Calculated properties

[MACE-MPA-0 (machine-learned potential)] Li2NaTa3O9 in #164: softest optical mode frequency at q = 0 (negative if unstable) = -99.52 cm⁻¹
[BEEF-vdW] Cd4S2SeTe in #156: softest optical mode frequency at q = 0 (negative if unstable) = 24.65 cm⁻¹
[PET-OMAD-S (machine-learned potential)] RbBr2 in #139: softest optical mode frequency at q = 0 (negative if unstable) = 15.10 cm⁻¹
[DFT-PBEsol] BeMg3SeTe3 in #8: softest optical mode frequency at q = 0 (negative if unstable) = 35.25 cm⁻¹, direction-averaged optical dielectric constant = 6.021, direction-averaged n(0) = 2.454
[DFT-PBEsol] TiNbRu4Al2 in #25: softest optical mode frequency at q = 0 (negative if unstable) = 124.0 cm⁻¹
[DFT-PBEsol] AgCuIn2Te4 in I-4, at 3 GPa: softest optical mode frequency at q = 0 (negative if unstable) = 30.52 cm⁻¹
[DFT-r2SCAN] RbAg2AuS2 in #12, +1.6% biaxial strain in the (010) plane: softest optical mode frequency at q = 0 (negative if unstable) = 43.26 cm⁻¹, direction-averaged optical dielectric constant = 4.756, direction-averaged n(0) = 2.181
[DFT-r2SCAN] Ti2Sn in #194: softest optical mode frequency at q = 0 (negative if unstable) = 78.95 cm⁻¹
[GFN1-xTB (tight binding)] Sn2Ge5Pb in #160: softest optical mode frequency at q = 0 (negative if unstable) = 20.82 cm⁻¹
[DFT-PBEsol] ScGe2SbS5 in #8: softest optical mode frequency at q = 0 (negative if unstable) = -37.20 cm⁻¹
[DFT-r2SCAN] TiGe2 in I4/mmm, on the lattice of MoGe2: softest optical mode frequency at q = 0 (negative if unstable) = 148.9 cm⁻¹
[DFT-HSE06] Mn in R-3m (remark: doubtful: the cells may differ in a second way, such as a distortion that only some of them made, so their differences needn't come from the stated change): softest optical mode frequency at q = 0 (negative if unstable) = 45.74 cm⁻¹
[HISS] BaSe2S in #113, -3% uniaxial strain along [100], other dimensions held: softest optical mode frequency at q = 0 (negative if unstable) = 68.98 cm⁻¹
[DFT-r2SCAN] BaMg2N2 in #164: softest optical mode frequency at q = 0 (negative if unstable) = 82.67 cm⁻¹
[DFT-PBEsol] TaMo2N in #12, on the lattice of TaV2N: softest optical mode frequency at q = 0 (negative if unstable) = 158.7 cm⁻¹
[DFT-r2SCAN] Ca3SeO6 in #148: softest optical mode frequency at q = 0 (negative if unstable) = 127.5 cm⁻¹